Computed values

r2SCAN+rVV10 gives tetragonal BaPt2Bi2 (I4/mmm) a hyperbolic bandwidth of 0.00 eV and an avg. Im ε_inter for λ from 800 to 2500 nm of 36. r2SCAN+rVV10 gives C20H16Br2 (P-1) an electron effective mass at 9° from [01−1] of 0.72 m_e, an effective electron mass at 21° to the b* axis of 3.2 m_e and an effective mass of electrons at an angle of 7° to the normal of the (100) plane of 11 m_e.